## amorphous InGaZnO4 quenched at 270 K/ps, Ga atom (bonded to 4 O; 3.82 Å from the defect) at interstitial H (charge +1; as a hydroxyl; nearest metals Ga at 2.4 Å, Zn at 2.6 Å, Ga at 2.6 Å, In at 2.7 Å and In at 2.7 Å)
LAK on r²SCAN geometries results
remark: such values missed their lab check; a learned potential made the glass
quadrupole coupling C_Q of ⁷¹Ga: 15.5 MHz